DFT results

Task: estimate the rev-vdW-DF2//r²SCAN+rVV10 result for the reaction [C6H6N]* + GaCl3 → Cl* + [C6H6N]GaCl2 at a full inhibitor layer of aniline (bound by aniline → C6H6N* + ½ H2; 4.5 per nm²) on clean TiN(100) (1.78 nm² cell) (remark: not checked against measurements).
Answer: reaction energy (from the separated reactants to the adsorbed products) 0.38 eV and reaction energy (from the separated reactants to the separated products) 0.57 eV

Q: What does transition-state theory on r²SCAN+rVV10 give for the reaction Ru(tmm)(CO)3 → C7H5O3Ru* + H* (by C-H scission; Ru(tmm)(CO)3 = tricarbonyl(trimethylenemethane)ruthenium) at a full inhibitor layer of 1,3-diisopropylimidazol-2-ylidene (bound by IiPr → C9H15N2* + ½ H2; 1.9 per nm²), less one molecule per cell, on Ru (0001), bare (1.57 nm² cell, gas at 10 Pa) (remark: not checked against measurements; other bonds change too; with estimated vibrations)?
A: The log10 of the prefactor of the reaction from the adsorbed state in s⁻¹ (250 °C) is 13.1 and the log10 of the rate constant of the reaction from the adsorbed state in s⁻¹ (250 °C) is 11.7.